Q: What does PBE give for the (10-11) surface plane of rhenium (Re) [P6_3/mmc] (slab thickness = 8.7 Å)?
A: The density of states N(E) averaged over approximately E_F ± 0.2 eV is 0.794 states/eV per atom.